HSE06 predicts that a (100)-oriented surface of CrRu2 (C2/m) (slab thickness = 4.6 Å) (remark: doubtful: it includes the strain energy of another functional's geometry) has a surface energy σ of 3.02 J/m^2.
HSE06 gives a (001)-oriented surface of LaP5Y4 (Immm) (slab thickness = 10.0 Å) (remark: doubtful: it includes the strain energy of another functional's geometry) a surface energy σ of 1.61 J/m^2.
r²SCAN predicts that the (010) surface of GeS2 (Fdd2) (15.0 Å film) has a surface energy σ of 0.30 J/m^2.
OFR2 gives a (001)-oriented surface of Ca8In2Pt (C2/m) (slab thickness = 20.2 Å) (remark: doubtful: it includes the strain energy of another functional's geometry) a surface energy σ of 0.73 J/m^2.